[DFT-r2SCAN] Cu in Fm-3m, in compression along [110], other stresses relaxed (remark: past the first instability in r2SCAN): distance between the Cu-Cu neighbours that the load stretches most (at 20% compressive strain) = 2.582 Å, distance between the Cu-Cu neighbours that the load stretches most (at 22% compressive strain) = 2.595 Å, distance between the Cu-Cu neighbours that the load stretches most (at 24% compressive strain) = 2.595 Å, distance between the Cu-Cu neighbours that the load stretches most (at 26% compressive strain) = 2.613 Å, distance between the Cu-Cu neighbours that the load stretches most (at 28% compressive strain) = 2.613 Å, distance between the Cu-Cu neighbours that the load stretches most (at 30% compressive strain) = 2.632 Å